Relaxed structures from a DFT study of SiH2 adsorbed on Si-terminated Mo3Si(110) precovered with 17.7 F per nm²

They can include metastable forms and reference structures, such as a clean host or a free molecule. Learned potentials proposed many of the starting structures, and made any amorphous part.

A slab (F24H2Mo48Si25), relaxed in rev-vdW-DF2 with the first 32 atoms held:
99
Lattice="11.9807 0 0 -3.9936 11.2955 0 0 0 22.5" pbc="T T F"
Si 5.99 0 6
Si 9.984 1.412 6
Si 1.997 2.824 6
Si 5.99 4.236 6
Si -1.997 5.648 6
Si 1.997 7.06 6
Si 5.99 8.472 6
Si -1.997 9.884 6
Mo 0.499 0.706 6.865
Mo 3.494 0.706 6.865
Mo -0.499 3.53 6.865
Mo 8.486 3.53 6.865
Mo 4.493 6.354 6.865
Mo 7.488 6.354 6.865
Mo 0.499 9.178 6.865
Mo 3.494 9.178 6.865
Mo 7.987 0.706 7.729
Mo 5.99 2.118 7.729
Mo 3.994 3.53 7.729
Mo 1.997 4.942 7.729
Mo 0 6.354 7.729
Mo -1.997 7.766 7.729
Mo 7.987 9.178 7.729
Mo 5.99 10.589 7.729
Mo 1.498 2.118 8.594
Mo 10.483 2.118 8.594
Mo 6.489 4.942 8.594
Mo 9.485 4.942 8.594
Mo 2.496 7.766 8.594
Mo 5.491 7.766 8.594
Mo -1.498 10.589 8.594
Mo 1.498 10.589 8.594
Si 3.984 1.435 9.4
Si 7.958 2.796 9.403
Si 0.025 4.267 9.393
Si 4.001 5.654 9.446
Si 7.977 7.081 9.417
Si -0.029 8.432 9.423
Si 4.025 9.886 9.445
Si 7.984 11.287 9.427
Mo 9.455 0.628 10.39
Mo 6.541 0.759 10.382
Mo 5.435 3.454 10.395
Mo 2.54 3.61 10.386
Mo 1.458 6.311 10.406
Mo -1.475 6.367 10.405
Mo -2.516 9.115 10.387
Mo 6.549 9.236 10.397
Mo 9.973 3.505 10.979
Mo 8.04 4.916 11.004
Mo 1.988 9.22 11.013
Mo 0.056 10.6 11.01
Mo 1.991 0.673 11.133
Mo -0.001 2.14 11.067
Mo 6.019 6.261 11.168
Mo 3.982 7.761 11.183
Mo 4.356 1.917 11.943
Mo 7.77 2.239 12.015
Mo 0.349 4.788 11.963
Mo 3.6 5.096 12.023
Mo 8.401 7.628 11.967
Mo -0.462 7.822 12.039
Mo 7.628 10.755 11.991
Mo 4.201 10.54 12.087
Si 10.126 1.883 13.048
Si 1.839 11.022 12.982
Si 1.592 2.409 13.143
Si 5.587 8.156 13.103
Si 6.246 4.999 13.42
Si 2.778 7.654 13.384
Si -1.674 10.826 13.365
F 7.183 8.616 13.535
F 6.775 3.398 13.583
F 8.989 4.713 13.642
F 1.135 7.815 13.562
F -1.034 9.31 13.604
F 10.713 0.372 13.684
F 5.296 1.266 13.7
F 3.209 2.534 13.697
F 1.47 4.044 13.669
F 5.128 9.627 13.84
F 4.692 4.565 13.898
F -0.704 4.844 13.927
F 2.78 6.069 13.907
F -3.178 10.377 13.928
F 8.8 6.983 14.04
F -0.949 7.048 14.104
Si 7.963 0.842 14.236
Si -2.013 5.799 14.369
F 5.35 7.282 14.447
F 1.417 10.287 14.363
F 0.941 1.81 14.485
F 10.334 2.588 14.497
F 2.953 0.166 14.684
F 6.84 5.42 14.844
F 3.121 8.384 14.763
H 8.939 0.195 15.147
H 7.001 1.528 15.138
F 9.874 5.618 15.924

A slab (F24H2Mo48Si25), relaxed in rev-vdW-DF2 with the first 32 atoms held:
99
Lattice="11.9807 0 0 -3.9936 11.2955 0 0 0 22.5" pbc="T T F"
Si 5.99 0 6
Si 9.984 1.412 6
Si 1.997 2.824 6
Si 5.99 4.236 6
Si -1.997 5.648 6
Si 1.997 7.06 6
Si 5.99 8.472 6
Si -1.997 9.884 6
Mo 0.499 0.706 6.865
Mo 3.494 0.706 6.865
Mo -0.499 3.53 6.865
Mo 8.486 3.53 6.865
Mo 4.493 6.354 6.865
Mo 7.488 6.354 6.865
Mo 0.499 9.178 6.865
Mo 3.494 9.178 6.865
Mo 7.987 0.706 7.729
Mo 5.99 2.118 7.729
Mo 3.994 3.53 7.729
Mo 1.997 4.942 7.729
Mo 0 6.354 7.729
Mo -1.997 7.766 7.729
Mo 7.987 9.178 7.729
Mo 5.99 10.589 7.729
Mo 1.498 2.118 8.594
Mo 10.483 2.118 8.594
Mo 6.489 4.942 8.594
Mo 9.485 4.942 8.594
Mo 2.496 7.766 8.594
Mo 5.491 7.766 8.594
Mo -1.498 10.589 8.594
Mo 1.498 10.589 8.594
Si 4.005 1.421 9.4
Si 7.974 2.808 9.386
Si 0.013 4.269 9.439
Si 3.971 5.635 9.399
Si 7.983 7.078 9.433
Si 4.008 9.901 9.391
Si 7.977 11.286 9.411
Si -0.039 8.436 9.47
Mo 9.446 0.625 10.389
Mo 6.538 0.756 10.373
Mo 5.443 3.456 10.378
Mo 2.528 3.59 10.377
Mo 1.471 6.302 10.41
Mo -2.524 9.122 10.378
Mo 6.562 9.227 10.382
Mo -1.473 6.4 10.467
Mo 2.024 0.667 11.014
Mo 9.981 3.495 11.012
Mo 8.03 4.941 11.022
Mo 4.069 7.798 11.017
Mo 2.025 9.124 11.038
Mo 0.002 2.11 11.138
Mo 5.981 6.229 11.131
Mo 0.096 10.591 11.152
Mo 4.325 1.961 11.944
Mo 7.646 2.321 11.902
Mo 3.575 5.123 11.941
Mo 4.263 10.405 11.949
Mo 0.343 4.827 12.008
Mo 8.316 7.683 11.988
Mo 7.652 10.745 11.962
Mo -0.36 7.943 12.184
Si -1.741 9.98 12.937
Si 10.28 1.851 13.184
Si 1.395 2.265 13.301
Si 5.145 8.095 13.302
F 9.085 4.746 13.407
Si 6.119 4.907 13.357
Si 1.288 10.984 13.401
F 6.743 3.354 13.621
F 2.594 6.001 13.596
F 6.763 8.287 13.604
F 2.958 11.043 13.592
F 10.633 0.281 13.746
F 8.643 1.637 13.703
F 3.039 2.331 13.673
F -3.367 9.893 13.658
F 1.267 3.846 13.834
F 4.558 4.444 13.835
F 5.189 1.322 13.861
Si 1.417 7.206 13.917
F 4.871 9.656 13.917
F -0.672 5.109 13.951
F 8.535 6.89 13.969
F 2.448 8.4 14.246
F -1.314 10.964 14.177
Si 9.869 5.875 14.425
F 10.638 2.685 14.505
F 0.934 1.484 14.614
F 4.736 7.256 14.599
Si -1.15 8.017 14.749
F 6.616 5.481 14.759
F 0.987 10.364 14.839
H -2.328 8.791 15.23
F 1.16 6.506 15.347
F 9.483 5.24 15.829
H -0.14 8.273 15.803

A slab (F24H2Mo48Si25), relaxed in rev-vdW-DF2 with the first 32 atoms held:
99
Lattice="11.9807 0 0 -3.9936 11.2955 0 0 0 22.5" pbc="T T F"
Si 5.99 0 6
Si 9.984 1.412 6
Si 1.997 2.824 6
Si 5.99 4.236 6
Si -1.997 5.648 6
Si 1.997 7.06 6
Si 5.99 8.472 6
Si -1.997 9.884 6
Mo 0.499 0.706 6.865
Mo 3.494 0.706 6.865
Mo -0.499 3.53 6.865
Mo 8.486 3.53 6.865
Mo 4.493 6.354 6.865
Mo 7.488 6.354 6.865
Mo 0.499 9.178 6.865
Mo 3.494 9.178 6.865
Mo 7.987 0.706 7.729
Mo 5.99 2.118 7.729
Mo 3.994 3.53 7.729
Mo 1.997 4.942 7.729
Mo 0 6.354 7.729
Mo -1.997 7.766 7.729
Mo 7.987 9.178 7.729
Mo 5.99 10.589 7.729
Mo 1.498 2.118 8.594
Mo 10.483 2.118 8.594
Mo 6.489 4.942 8.594
Mo 9.485 4.942 8.594
Mo 2.496 7.766 8.594
Mo 5.491 7.766 8.594
Mo -1.498 10.589 8.594
Mo 1.498 10.589 8.594
Si 0.006 0.029 9.41
Si 7.973 2.791 9.421
Si 0.046 4.248 9.375
Si 3.954 5.613 9.431
Si -0.002 8.433 9.425
Si 4.004 9.912 9.395
Si 3.992 1.45 9.476
Si 8.014 7.073 9.46
Mo 6.54 9.229 10.235
Mo -2.56 9.136 10.308
Mo 6.497 0.749 10.386
Mo 9.412 0.652 10.378
Mo 5.52 3.505 10.405
Mo -1.484 6.404 10.426
Mo 1.471 6.308 10.514
Mo 2.531 3.562 10.562
Mo -0.047 2.117 11.029
Mo 9.958 3.539 11.002
Mo 8.044 4.898 10.991
Mo 4.03 7.806 11.024
Mo 2.037 9.23 10.998
Mo 1.993 0.709 11.082
Mo 6.016 6.364 11.062
Mo -0.076 10.582 11.051
Mo 7.577 2.131 12.035
Mo 0.206 4.768 11.979
Mo -0.608 8.018 12.029
Mo 4.263 10.518 12.027
Mo 7.455 10.677 12.05
Mo 4.651 2.049 12.123
Mo 3.793 5.111 12.051
Mo 8.467 7.81 12.391
Si 5.862 8.549 12.653
F 7.449 5.898 12.751
F 0.839 9.583 12.769
Si -2.11 10.041 12.795
Si 2.232 6.924 12.932
F 1.179 1.622 13.013
F 10.887 2.767 13.213
F 2.927 8.385 13.343
Si 2.037 3.103 13.521
Si 10.533 1.141 13.575
F 8.934 1.616 13.736
F 5.151 0.54 13.776
F -0.002 5.058 13.809
F 3.278 2.056 13.902
Si 5.696 3.545 13.927
F 5.362 5.173 13.869
F 7.342 3.589 13.955
F 3.002 4.441 14.001
H 7.965 7.931 14.093
Si 7.713 9.612 14.143
F -0.584 7.471 14.199
F 5.586 8.178 14.248
F 4.268 10.541 14.235
F -1.604 10.372 14.328
Si 2.654 11.232 14.272
F 1.812 6.619 14.444
Si -2.182 7.01 14.375
F 9.639 5.46 14.697
F 1.211 3.091 14.889
F 10.921 1.103 15.127
F 2.053 10.04 15.137
F 7.009 1.105 15.297
F 5.29 3.236 15.433
H 7.662 9.623 15.623
F -2.443 7.709 15.795

A slab (F24Mo48Si24), relaxed in rev-vdW-DF2 with the first 32 atoms held:
96
Lattice="11.9807 0 0 -3.9936 11.2955 0 0 0 22.5" pbc="T T F"
Si 5.99 0 6
Si 9.984 1.412 6
Si 1.997 2.824 6
Si 5.99 4.236 6
Si -1.997 5.648 6
Si 1.997 7.06 6
Si 5.99 8.472 6
Si -1.997 9.884 6
Mo 0.499 0.706 6.865
Mo 3.494 0.706 6.865
Mo -0.499 3.53 6.865
Mo 8.486 3.53 6.865
Mo 4.493 6.354 6.865
Mo 7.488 6.354 6.865
Mo 0.499 9.178 6.865
Mo 3.494 9.178 6.865
Mo 7.987 0.706 7.729
Mo 5.99 2.118 7.729
Mo 3.994 3.53 7.729
Mo 1.997 4.942 7.729
Mo 0 6.354 7.729
Mo -1.997 7.766 7.729
Mo 7.987 9.178 7.729
Mo 5.99 10.589 7.729
Mo 1.498 2.118 8.594
Mo 10.483 2.118 8.594
Mo 6.489 4.942 8.594
Mo 9.485 4.942 8.594
Mo 2.496 7.766 8.594
Mo 5.491 7.766 8.594
Mo -1.498 10.589 8.594
Mo 1.498 10.589 8.594
Si 3.971 1.437 9.411
Si 7.963 2.82 9.398
Si 0.024 4.265 9.402
Si 3.987 5.665 9.447
Si 7.984 7.074 9.417
Si -0.024 8.433 9.426
Si 4.022 9.865 9.437
Si -3.983 11.282 9.435
Mo 9.474 0.643 10.336
Mo 6.526 0.753 10.327
Mo 5.417 3.467 10.391
Mo 2.54 3.6 10.399
Mo 1.46 6.301 10.419
Mo -1.471 6.378 10.411
Mo -2.514 9.127 10.391
Mo 6.564 9.215 10.39
Mo 9.967 3.502 10.989
Mo 8.037 4.928 11.02
Mo 1.996 9.213 11.024
Mo 0.071 10.605 11.024
Mo 1.992 0.672 11.137
Mo -0.014 2.122 11.084
Mo 6.005 6.243 11.169
Mo 4.003 7.772 11.235
Mo 7.619 2.168 11.943
Mo 4.394 1.925 11.973
Mo 0.332 4.764 11.973
Mo 3.628 5.082 12.024
Mo 8.363 7.66 11.963
Mo -0.436 7.838 12.034
Mo 4.305 10.605 11.989
Mo 7.601 10.721 12.017
Si 9.987 1.697 12.932
Si 1.953 11.132 12.92
Si 1.535 2.39 13.175
Si 5.482 8.297 13.181
F 8.909 4.831 13.423
Si 6.281 4.925 13.417
Si 2.771 7.606 13.426
Si -1.613 10.809 13.362
F 7.094 8.794 13.503
F 6.907 3.353 13.626
F 1.132 7.795 13.598
F -0.991 9.287 13.642
F 10.607 0.298 13.738
F 5.488 1.343 13.732
F 3.165 2.509 13.698
F 1.394 4.019 13.711
F 4.734 4.468 13.89
F -0.84 4.741 13.938
F 2.786 5.992 13.885
F 4.932 9.755 13.905
F -3.126 10.396 13.929
F 8.773 7.064 14.033
F -0.955 6.981 14.086
Si 9.895 5.801 14.313
F 1.732 10.352 14.318
F 9.833 2.461 14.357
F 0.874 1.78 14.507
F 5.419 7.38 14.502
F 3.036 0.166 14.666
F 6.832 5.418 14.834
F 3.106 8.236 14.852
F 9.698 5.56 15.848
